DFT results

When LaCu3Ti4O12 in Im-3, no. 204 is calculated with r2SCAN+U, the magnetisation is 0.11 T and the spin polarisation at Fermi level is -100 %.
When Cs3RuF7 in P4/mbm, no. 127 is calculated with r²SCAN, the magnetisation is 0.10 T.